Computed values

Q: What does DD-RSH-CAM give for the Pd$_{\mathrm{Si}}$ defect in zinc-blende Ge$_{0.5}$Si$_{0.5}$ (remark: unreliable, as a larger cell changes the relaxation energy greatly)?
A: The mean phonon energy ħω for hole capture at q = -1 is 28 meV.